At the r2SCAN on HSE06 geometries level, potassium at the aluminum position in aluminium nitride (charge +1, spin 3/2, about C3v symmetry, nucleus: N with 3 Al at 1.89 to 1.91 Å and 1 K at 2.33 Å, with the most spin, mean of 3 alike) (remark: a state with opposed spins is lower; the ground state is unsure) shows a ¹⁴N nuclear quadrupole coupling constant of 4.97 MHz and a site spin magnetisation (Voronoi-cell integration) of 0.763 electrons.